DFT results

| Compound | Symmetry | System | Functional | Remark | Result |
|---|---|---|---|---|---|
| rhombohedral Ni₃Mn₂Ge | No. 166 | Al atom occupying a Ge lattice site, 1 out of 4 | DFT (LDA) | - | average DOS within approximately ±0.4 eV of the Fermi level 0.658 states/eV per atom; electron spin polarization in an energy window around EF -24.39 %; total magnetization of the cell 34.57 μ_B; maximum atom-resolved spin moment 3.905 μ_B |
| monoclinic Hf₄S₃Se₃Te₂ | No. 8 | P atom occupying a Se lattice site (site 2 of 3), 1 out of 6 | rVV10 | - | average DOS within approximately ±0.4 eV of the Fermi level 0.200 states/eV per atom |
| tetragonal ZnRh₆Ir | No. 123 | - | DFT-HSE06 | - | average DOS within approximately ±0.4 eV of the Fermi level 0.608 states/eV per atom |
| cubic AuLaSrGe | No. 216 | neutral La monovacancy, 32-atom supercell | DFT-HSE06 | - | average DOS within approximately ±0.4 eV of the Fermi level 0.307 states/eV per atom |
| hexagonal SnInAg₆ | No. 187 | neutral Sn-on-Ag antisite defect (site 1 of 2), 24-atom supercell | r2SCAN+D3(BJ)-ATM+SOC | doubtful | average DOS within approximately ±0.4 eV of the Fermi level 0.282 states/eV per atom |
| tetragonal cobalt distannide | No. 140 | Zn atom occupying a Co lattice site, 1 out of 8 | DFT-r2SCAN | - | average DOS within approximately ±0.4 eV of the Fermi level 0.490 states/eV per atom |
| tetragonal Ga₂Au₂Y | No. 139 | neutral Au interstitial, 25-atom supercell | DFT (LDA) | - | average DOS within approximately ±0.4 eV of the Fermi level 0.389 states/eV per atom |
| Ru5Rh | C2/m | neutral Rh vacancy, 36-atom cell | DFT-HSE06 | - | average DOS within approximately ±0.4 eV of the Fermi level 0.718 states/eV per atom |
| tetragonal Bi₉La₂Sr | No. 123 | neutral La interstitial, 24-atom supercell | DFT-PBEsol | doubtful | average DOS within approximately ±0.4 eV of the Fermi level 0.490 states/eV per atom |
| orthorhombic Pd₂B | No. 58 | - | OFR2 | - | average DOS within approximately ±0.4 eV of the Fermi level 0.265 states/eV per atom |
| rhombohedral Rh₃Ti₄ | No. 148 | - | HISS | - | average DOS within approximately ±0.4 eV of the Fermi level 0.665 states/eV per atom |
| monoclinic Zr₃Co₂Si₄ | No. 12 | Hf atom occupying a Zr lattice site (8-fold site), with 16.7% hafnium | DFT-PBEsol | - | average DOS within approximately ±0.4 eV of the Fermi level 0.603 states/eV per atom |